rVV10 gives ZnN6 (P21/c) a volume of 13.9 Å³/atom.